Computed values

| compound | symmetry | system | method | remark | isotropic hyperfine coupling constant of ¹⁷⁷Hf [MHz] | dipolar ¹⁷⁷Hf hyperfine coupling constant T (A∥ = a_iso + 2T) [MHz] |
|---|---|---|---|---|---|---|
| monoclinic hafnium(IV) oxide | P21/c, No. 14 | nitrogen-fluorine pair (N_O–F_O), charge -1, spin 1/2, on the O site with 4 Hf at a mean 2.20 Å and the O site with 3 Hf at a mean 2.08 Å, about C1 symmetry, nucleus: Hf with 7 O at 2.05 to 2.26 Å, 5.65 Å from the atom with the most spin | HSE06 hybrid DFT | hardly checked against measurements for such a metal; the orbital term is left out, and may be large; the isotropic part lacks core polarization | 18.1 | -0.46 |